Within GGA-PBEsol, MgCu2GeTe4 (I-42m) (+3% biaxial strain in the (001) plane) is found to have a lowest optical phonon at the zone centre (negative if imaginary) of 43.29 cm⁻¹.

delta-TiN (+1% biaxial strain in the (111) plane) was studied in HSE (remark: without LO-TO splitting), where its highest zone-center phonon frequency equals 537 cm⁻¹.

Zr2Ru (I4/mmm) was studied in r²SCAN, where its resistivity from phonons at 300 K (in the basal plane) equals 20.62 μΩ cm, its resistivity from phonons at 300 K (along c) equals 55.81 μΩ cm, its electron-phonon coupling constant λ equals 0.534 and its electrons' mean free path at 300 K equals 4.596 nm.

Within PET-OMAD-S+D3(BJ) (machine-learned potential), ordered GaTe0.25Se0.25S0.5 (Cm) is found to have a volume of 23.2 Å³ per atom.